{"compound": "diamond cubic Si", "system": "pair made of a substitutional tellurium atom and a substitutional gold atom, μ_tot(q = +1) = 2 μB, μ_tot(q = 0) = 1 μB", "method": "r²SCAN + one-dimensional multiphonon theory with HSE06 coupling", "remark": "the spin is unsure; the carrier changes its orbital on the way; a real capture probably passes through an excited state; from an extrapolated curve; such values missed their lab check badly, and real capture can be far faster", "hole capture cross-section σ_p at 300 K via direct multiphonon emission, defect charge q = 0 before capture [cm²]": 6.7e-15}